Computed values

| Compound | Space group | Method | Result |
|---|---|---|---|
| SrB2HfO6 | R-3c | r²SCAN | density ρ 5.232 g/cm^3; average nearest-neighbor distance 1.564 Å; a-axis length 5.018 Å; unit-cell edge length c 33.51 Å; avg. NN distance at the Sr site (6 neighbors) 2.575 Å |
| tetragonal B2NP | I-42d | r²SCAN | density ρ 3.216 g/cm^3; average nearest-neighbor distance 1.715 Å; a-axis length 4.115 Å; unit-cell edge length c 8.123 Å; avg. NN distance at the N site (4 neighbors) 1.644 Å |
| HfTiMoCu | P4mm | r²SCAN | density ρ 9.813 g/cm^3; average nearest-neighbor distance 2.740 Å; a-axis length 3.253 Å; unit-cell edge length c 6.170 Å; avg. NN distance at the Cu site (14 neighbors) 2.962 Å |
| rhombohedral Si3Te4 | R-3m | r2SCAN+rVV10 | density ρ 5.518 g/cm^3; average nearest-neighbor distance 2.745 Å; a-axis length 3.910 Å; unit-cell edge length c 40.56 Å; avg. NN distance at the Si site (6 neighbors) 2.818 Å |
| rhombohedral tantalum zirconium tungsten carbide (Ta2ZrWC3) | R3m | r²SCAN | density ρ 12.75 g/cm^3; average nearest-neighbor distance 2.186 Å; a-axis length 3.157 Å; unit-cell edge length c 30.47 Å; avg. NN distance at the Zr site (6 neighbors) 2.314 Å |
| rhombohedral Au-Pd-Sn compound Au2PdSn | R3m | r²SCAN | density ρ 12.81 g/cm^3; average nearest-neighbor distance 2.701 Å; a-axis length 4.498 Å; unit-cell edge length c 13.74 Å; avg. NN distance at the Pd site (7 neighbors) 2.734 Å |
| trigonal CNNb2 | P3m1 | r²SCAN | density ρ 6.447 g/cm^3; average nearest-neighbor distance 2.030 Å; a-axis length 3.294 Å; unit-cell edge length c 5.806 Å; avg. NN distance at the Nb site (4 neighbors) 2.077 Å |
| tetragonal molybdenum ruthenium rhodium silicide (MoRuRhSi) | I4/mmm | r²SCAN | density ρ 10.13 g/cm^3; average nearest-neighbor distance 2.537 Å; a-axis length 3.973 Å; unit-cell edge length c 13.62 Å; avg. distance from Ru to its 13 NNs 2.702 Å; avg. distance from Rh to its 13 NNs 2.703 Å |
| Tl2O6BrCl | R3m | r²SCAN | density ρ 5.873 g/cm^3; average nearest-neighbor distance 1.857 Å; a-axis length 6.098 Å; avg. distance from Cl to its 3 NNs 1.498 Å; avg. distance from Br to its 3 NNs 1.666 Å |
| monoclinic GaS6Sb2Sc | Pm | GGA-PBEsol | density ρ 3.846 g/cm^3; average nearest-neighbor distance 2.458 Å; a-axis length 6.252 Å; b-axis length 3.646 Å; unit-cell edge length c 10.86 Å; avg. NN distance at the Sb site (6 neighbors) 2.801 Å |
| tetragonal ordered Cd0.4Zn0.6Se | I-4m2 | r²SCAN | density ρ 5.410 g/cm^3; average nearest-neighbor distance 2.502 Å; a-axis length 4.117 Å; unit-cell edge length c 29.54 Å; avg. NN distance at the Se site (4 neighbors) 2.536 Å |
| Ca2InSn | P4/mmm | r²SCAN | density ρ 4.684 g/cm^3; average nearest-neighbor distance 3.357 Å; a-axis length 4.953 Å; unit-cell edge length c 4.534 Å; avg. NN distance at the In site (8 neighbors) 3.357 Å |
| tetragonal Nb-Rh-Cu compound NbRhCu | I4mm | r²SCAN | density ρ 9.804 g/cm^3; average nearest-neighbor distance 2.668 Å; a-axis length 3.274 Å; unit-cell edge length c 8.195 Å; avg. NN distance at the Cu site (10 neighbors) 2.703 Å |
| hexagonal gadolinium nickel arsenide (GdNiAs) | P6_3/mmc | GGA-PBEsol | density ρ 8.960 g/cm^3; average nearest-neighbor distance 2.556 Å; a-axis length 4.029 Å; unit-cell edge length c 7.670 Å; avg. NN distance at the Gd site (12 neighbors) 3.015 Å |
| monoclinic Ti-Cd-In compound Ti10CdIn | C2/m | r²SCAN | density ρ 5.506 g/cm^3; average nearest-neighbor distance 2.868 Å; a-axis length 8.358 Å; b-axis length 8.278 Å; unit-cell edge length c 6.499 Å; β angle of the conventional unit cell 108.7 deg |
| SnPt2S2Se4 | Cm | r2SCAN+D3(BJ) | density ρ 7.403 g/cm^3; average nearest-neighbor distance 2.473 Å; a-axis length 19.11 Å; b-axis length 3.697 Å; unit-cell edge length c 5.644 Å; β angle of the conventional unit cell 90.25 deg |
| monoclinic BrCaNSr | P2/m | GGA-PBEsol | density ρ 4.171 g/cm^3; average nearest-neighbor distance 2.657 Å; a-axis length 6.549 Å; b-axis length 3.787 Å; unit-cell edge length c 7.445 Å; β angle of the conventional unit cell 107.1 deg |
| WHfS4 | P-6m2 | r2SCAN+D3(BJ) | density ρ 6.833 g/cm^3; average nearest-neighbor distance 2.476 Å; a-axis length 3.339 Å; unit-cell edge length c 12.35 Å; avg. NN distance at the Hf site (6 neighbors) 2.506 Å |
| tetragonal Pt-Pd-In compound PtPd2In3 | P4/mmm | r²SCAN | density ρ 11.89 g/cm^3; average nearest-neighbor distance 2.832 Å; a-axis length 3.276 Å; unit-cell edge length c 9.795 Å; avg. NN distance at the Pt site (8 neighbors) 2.838 Å |
| tetragonal Y-Pd-Al compound YPdAl5 | P4/mmm | r²SCAN | density ρ 4.303 g/cm^3; average nearest-neighbor distance 2.677 Å; a-axis length 4.303 Å; unit-cell edge length c 6.882 Å; avg. NN distance at the Pd site (8 neighbors) 2.557 Å |
| orthorhombic Pd-Au-In compound PdAuIn | Imma | GGA-PBEsol | density ρ 11.39 g/cm^3; average nearest-neighbor distance 2.738 Å; a-axis length 5.692 Å; b-axis length 7.270 Å; unit-cell edge length c 5.893 Å; avg. NN distance at the Pd site (10 neighbors) 2.760 Å |
| In2BC2 | I4/mmm | GGA-PBEsol | density ρ 6.601 g/cm^3; average nearest-neighbor distance 1.783 Å; a-axis length 3.551 Å; unit-cell edge length c 10.55 Å; avg. NN distance at the In site (5 neighbors) 2.467 Å |
| MgSn2S3 | P-3m1 | r²SCAN | density ρ 4.422 g/cm^3; average nearest-neighbor distance 2.778 Å; a-axis length 3.962 Å; unit-cell edge length c 9.887 Å; avg. NN distance at the Mg site (6 neighbors) 2.680 Å |
| rhombohedral Au-Cu-Ag-Sn compound Au2CuAg2Sn | R3m | GGA-PBEsol | density ρ 11.07 g/cm^3; average nearest-neighbor distance 2.665 Å; a-axis length 4.549 Å; unit-cell edge length c 19.89 Å; mean distance between the Ag site and its first-shell neighbors 2.880 Å |